Simulation summary

1. Pb₂SnSeTe₂ (#44): r2SCAN harmonic mean of the directional hole effective masses 0.092 mₑ
2. HfTaC2 (P4/mmm), (110) surface, 9.1 Å film: PBE work function 3.42 eV